crystal & system & method & remark & electronic energy change from the isolated reactants to the product complex [kJ/mol] \\
\hline
wet-etch reaction in which aqueous HF₂⁻ breaks the Ge-Ge bond of germanium modeled as a GeH₂(GeH₃)-GeH₃ cluster & 4 further explicit waters, etchant at 1 mol/L, direct path with no adduct & ωB97M-V/SMD//B3LYP-D4 & this method missed its lab check; a structure keeps a stray imaginary mode & -13.8 \\
HCl-mediated In–As bond scission in the InAs model cluster InCl₂(H₂O)-AsH₂ in water & 3 further explicit waters, etchant at 1 mol/L, its parts already together, a path on which the metal first binds the new group & ωB97M-V/SMD//B3LYP-D4 & this method missed its lab check; includes the metal's uptake of water; the metal may hold too few waters & -68.9 \\
SiGe etching by aqueous OH⁻ plus N(CH₃)₄⁺ (cluster SiH(GeH₃)(OH)-GeH₃, Si-Ge bond broken) & 3 further explicit waters, etchant at 1 mol/L, its parts already together, associative path & ωB97M-V/SMD//B3LYP-D4 & this method missed its lab check & -156.6 \\
HF-mediated Al–P bond scission in the AlP model cluster AlCl₂(H₂O)-PH₂ in water & 3 further explicit waters, etchant at 1 mol/L, a path on which the metal first binds the new group & ωB97M-V/SMD//B3LYP-D4 & this method missed its lab check; includes the metal's uptake of water; the metal may hold too few waters & -162.4 \\